Computed values

LaRuIrP2 (space group I-4m2) | PET-OMAD-S (machine-learned potential) | G_Hill: 45.75 GPa | VRH Young's modulus: 119.1 GPa | elastic stiffness c11: 286.0 GPa | elastic stiffness c12: 118.2 GPa | elastic stiffness c13: 64.59 GPa | elastic stiffness c33: 74.55 GPa
Zn2Si2P3As (space group C2) | r²SCAN | static k value: 11.6